Calculated properties

[AM05] NaAlSi (P4/nmm), (100) surface, 6.1 Å film: work function Φ = 3.50 eV
[PBE+D4] (001) AlCu surface (Pmmn, no. 59), film thickness 20.7 Å: work function Φ = 4.18 eV
[DFT-PBEsol] (100) α-zirconium monosilicide surface (Pnma, no. 62), film thickness 6.9 Å: work function Φ = 2.78 eV
[DFT-PBEsol] (111) L12 TiCo3 surface, film thickness 8.2 Å: work function Φ = 4.93 eV
[DFT-PBEsol] YInN2 (P4/mmm), (110) surface, 7.2 Å film: work function Φ = 3.83 eV
[DFT-PBEsol] (001) β-cobalt metal surface, film thickness 5.2 Å: work function Φ = 4.86 eV; vs measured: Co (fcc, Fm-3m): work function 5 eV
[optB88-vdW] (100) IrPtGeSi surface (Pmn21, no. 31), film thickness 3.6 Å: work function Φ = 4.92 eV
[DFT (LDA)] WIr, (100) film, ~11 Å thick: work function Φ = 5.32 eV